Simulation summary

Task: estimate the MACE-MPA-0 (machine-learned potential) result for AlCuNiPt (space group P4mm).
Answer: cell volume per atom 13.1 Å^3/atom

Q: What does DFT (PBEsol) give for a free-standing 2D crystal of PtSnS4 (uniaxially strained by +2% along a shortest lattice vector)?
A: The me* is 0.52 m₀.